DFT results

crystal; space group; case; theory; remark; result; measured
In2NbO8Sb; Cm; -; MACE-MPA-0 (machine-learned potential); without LO-TO splitting; highest optical phonon frequency at Γ 875 1/cm; -
rhombohedral GeTe; -; -; AM05; -; frequency of the lowest Γ-point optical mode (negative values denote imaginary frequencies) 81.93 1/cm; -
TiVC2; P4/mmm; -; PBEsol; -; Debye temperature ΘD from the average sound velocity 975.5 K; -
Sc2RuFeO6; R3; -; PET-OMat-S (machine-learned potential); -; "C44 57.10 GPa; Poisson's ratio (Voigt–Reuss–Hill average) 0.354; longitudinal wave speed cL in a polycrystal 7.033 km/s; vt (polycrystal) 3.345 km/s; Debye temperature ΘD from the average sound velocity 499.0 K"; -
ordered Mg0.8Zn0.2O; I4/m; -; PBEsol; doubtful: it includes the strain energy of another functional's geometry; E_form -2.5 eV atom⁻¹; -
As2Ga4NP; Fmm2; -; PET-OMAD-S+D3(BJ) (machine-learned potential); -; configurational energy (I-4 ordering taken as zero) 25.49 meV atom⁻¹; -
Ag3Al3Ni; Cm; -; PET-OMat-S (machine-learned potential); without LO-TO splitting; highest optical phonon frequency at Γ 326 1/cm; -
AsBGa2N4; Pm; constrained to the InGa2BN4 lattice; LAK; doubtful: this method may have relaxed the cell to another structure than the given one; hole conductivity effective mass (directional harmonic mean) 1.627 m₀; -
face-centered cubic Ru; -; -; MACE-MPA-0 (machine-learned potential); -; incompressibility 322 GPa; Ru (hcp, P63/mmc): bulk modulus = 320.8 GPa
AgInSn; P3m1; -; LDA; -; E_form 0.1 eV atom⁻¹; -
Pb2HfZrO6; Fm-3m; -; PBE; -; cell volume per atom 15 A^3/atom; -
wurtzite GaSb; P63mc; ε_[0001] = -1.5%, uniaxial; vdW-DF-cx; -; cell volume per atom 29 A^3/atom; -
CoPd; R-3m; -; MACE-MPA-0 (machine-learned potential); -; cell volume per atom 13 A^3/atom; -
BiSbSe3; Cm; -; r2SCAN+D3(BJ); -; hole conductivity effective mass (directional harmonic mean) 0.359 m₀; -
As3CHfTi3; R3m; -; PET-MAD-S 1.6 (machine-learned potential); without LO-TO splitting; highest optical phonon frequency at Γ 488 1/cm; -
cubic KNbO3; -; under biaxial strain of +2.25% in the (001) plane, other dimensions fixed; PET-OMAD-S (machine-learned potential); without LO-TO splitting; highest optical phonon frequency at Γ 455 1/cm; unstrained KNbO3 (cubic, Pm-3m): highest zone-centre phonon = 826 cm⁻¹ (710 K, LO3 mode, IR reflectance)